With DFT (r2SCAN), we obtain for Ca2TiSnSi2O10 (P-1, triclinic) a shear modulus G of 67 GPa and a tensile modulus of 172 GPa.
With r2SCAN+rVV10, we obtain for Hg5Ga2S8 (I-4m2, tetragonal) a net spin moment of 0.00 μB per atom.
Calculations on Th4GeAs3 (Pm-3m) with DFT (r2SCAN) yield a r2SCAN electron-phonon resistivity at 300 K in the lowest-resistivity direction of 18.46 uOhm cm.
Calculations on LaScSi (I4/mmm, tetragonal) with DFT (r2SCAN) yield a computed bandgap of 0.00 eV.
Calculations on the (100) surface of Ag2HgSiSe2S2 (C2) with DFT (r2SCAN) yield a γ_surf of 0.26 J m⁻².
Calculations on Cu3NbTe2Se2 (Cmm2, orthorhombic) with DFT (r2SCAN) yield a heat of formation of -0.49 eV/atom.
Calculations on Cs2Te3(221) (Cmc2_1, orthorhombic) with DFT (r2SCAN) yield a γ_surf of 0.16 J m⁻².
With DFT (r2SCAN), we obtain for AuSb2 (Pa-3) a heat of formation of -0.06 eV/atom. As measured, it has a formation enthalpy of -4.65 kcal/mol (298 K).
With hybrid DFT (HSE06), we obtain for CsCuHfTe3 (P2_1/m, monoclinic) a BTE-calculated κ_latt in the direction of easiest heat flow at 300 K (DFT-HSE06) of 1.16 W m-1 K-1.
Calculations on Sr6MgZr(BO3)6(3-2-12) (R-3, rhombohedral) with DFT (r2SCAN) (remark: may be polar) yield a γ_surf of 1.19 J m⁻².
With hybrid DFT (HSE06), we obtain for RbCu5Se3 (Pmma, orthorhombic) a computed bandgap of 0.83 eV.
Calculations on ZrNi4Pt (F-43m, cubic) with DFT (r2SCAN) yield a heat of formation of -0.51 eV/atom.